* Sr4Ca3Pd2 intermetallic (C2/m): r²SCAN elastic constant (C11) 31.9 GPa, elastic constant (C12) 15.3 GPa, elastic constant (C13) 14.0 GPa, elastic constant (C22) 40.8 GPa, elastic constant (C23) 15.0 GPa, elastic constant (C33) 26.4 GPa
* β-RuP4 (P-1): r²SCAN elastic constant (C45) 27.5 GPa, elastic constant (C46) 3.3 GPa, elastic constant (C56) -1.3 GPa
* Cu2PtF6 (copper platinum fluoride) (C2/c): r2SCAN+rVV10 elastic constant (C46) -0.8 GPa
* SrPdF6 (strontium palladium fluoride) (R-3): r²SCAN elastic constant (C15) 11.7 GPa
* Sr3Ge2P4 (P2_1/c): r2SCAN+rVV10 elastic constant (C11) 97.2 GPa, elastic constant (C12) 25.2 GPa, elastic constant (C13) 38.0 GPa, elastic constant (C22) 99.3 GPa, elastic constant (C23) 37.4 GPa, elastic constant (C33) 93.9 GPa
* C7H8AuBrN2 (P-1): r2SCAN+rVV10 elastic constant (C11) 25.4 GPa, elastic constant (C12) 1.9 GPa, elastic constant (C13) 9.9 GPa, elastic constant (C22) 21.7 GPa, elastic constant (C23) 8.7 GPa, elastic constant (C33) 27.5 GPa
* Hg2Os2O7 (mercury osmium oxide) (Fd-3m): r²SCAN elastic constant (C11) 285 GPa, elastic constant (C12) 145 GPa, elastic constant (C44) 99.3 GPa
* LaRhS3 (lanthanum rhodium sulfide) (Pnma): r²SCAN elastic constant (C44) 49.5 GPa, elastic constant (C55) 43.3 GPa, elastic constant (C66) 66.1 GPa
* Y4AuTe2Se (P2/m): r2SCAN+rVV10 elastic constant (C46) 20.7 GPa
* Mg8IrAu2 intermetallic (C2/m): r²SCAN elastic constant (C11) 99.8 GPa, elastic constant (C12) 33.2 GPa, elastic constant (C13) 40.2 GPa, elastic constant (C22) 127 GPa, elastic constant (C23) 52.2 GPa, elastic constant (C33) 114 GPa
* LaRhCuAl2 (P4/nmm): r²SCAN elastic constant (C11) 179 GPa, elastic constant (C12) 62.0 GPa, elastic constant (C13) 69.7 GPa, elastic constant (C33) 122 GPa, elastic constant (C44) 45.9 GPa, elastic constant (C66) 53.4 GPa
* Y2MoO4(SeO3)2 (P-1): r²SCAN elastic constant (C11) 158 GPa, elastic constant (C12) 50.5 GPa, elastic constant (C13) 61.3 GPa, elastic constant (C22) 128 GPa, elastic constant (C23) 61.5 GPa, elastic constant (C33) 115 GPa
* Ta15W intermetallic (Pm-3m): r²SCAN elastic constant (C11) 285 GPa, elastic constant (C12) 169 GPa, elastic constant (C44) 75.2 GPa
* Pd5Bi2 intermetallic (C2/m): r²SCAN elastic constant (C46) -3.7 GPa
* ZnB3O4(OH)3 (P21/c): r²SCAN elastic constant (C44) 41.1 GPa, elastic constant (C55) 35.9 GPa, elastic constant (C66) 36.1 GPa, elastic constant (C15) -21.4 GPa, elastic constant (C25) -10.9 GPa, elastic constant (C35) -23.5 GPa
* Sc5SiSe5 (C2/m): r²SCAN elastic constant (C46) -0.3 GPa